At the DFT-PBEsol level, BaGeAs2O8 (No. 12) shows a lowest optical phonon at the zone centre (negative if imaginary) of 53.60 cm⁻¹.

According to rVV10, Pd2PtSn (P4/mmm) (-3% biaxial strain in the (001) plane) has a lowest optical phonon at the zone centre (negative if imaginary) of 82.37 cm⁻¹.

At the r2SCAN+rVV10 level, Sr2TeI2 (No. 166) shows a lowest optical phonon at the zone centre (negative if imaginary) of 45.85 cm⁻¹.

At the PET-MAD-S 1.6 (machine-learned potential) level, Ti3WPd2 (No. 65) shows a lowest optical phonon at the zone centre (negative if imaginary) of 101.7 cm⁻¹.

According to DFT (LDA), InAl3Sb3As (P3m1) has a lowest optical phonon at the zone centre (negative if imaginary) of 33.14 cm⁻¹.

According to DFT-PBEsol, Mg3AgCu2 (No. 123) has a lowest optical phonon at the zone centre (negative if imaginary) of 90.88 cm⁻¹, a resistivity from phonons at 300 K (in the basal plane) of 4.175 μΩ cm, a resistivity from phonons at 300 K (along c) of 4.559 μΩ cm, an electron-phonon coupling constant λ of 0.251 and an electrons' mean free path at 300 K of 21.84 nm.

At the hybrid DFT (HSE06) level, Li2LuBiTe4 (No. 10) shows a lowest optical phonon at the zone centre (negative if imaginary) of 32.35 cm⁻¹.

Experimentally, BaF2 (Fm-3m) has a thermal conductivity of 11.7 W/(m K) (cubic, 286 K). At the DFT-PBEsol level, frankdicksonite (barium difluoride) (initial space group C2/m) shows a lowest optical phonon at the zone centre (negative if imaginary) of 180.2 cm⁻¹, a mean lattice thermal conductivity at 300 K of 6.268 W/(m K) and a mean lattice thermal conductivity at 300 K with a single isotope of each element of 6.282 W/(m K).

At the DFT-PBEsol level, SbAsO4 (No. 109) (at the lattice parameters of RuAsO4) shows a lowest optical phonon at the zone centre (negative if imaginary) of -182.5 cm⁻¹.

At the DFT (LDA) level, Cu2CdSiSe4 (No. 121) shows a lowest optical phonon at the zone centre (negative if imaginary) of 47.30 cm⁻¹.

According to hybrid DFT (HSE06), BaCaSbF (No. 129) has a lowest optical phonon at the zone centre (negative if imaginary) of 40.64 cm⁻¹.

At the hybrid DFT (HSE06) level, BaSrPt2As2 (P-3m1) shows a lowest optical phonon at the zone centre (negative if imaginary) of 50.11 cm⁻¹.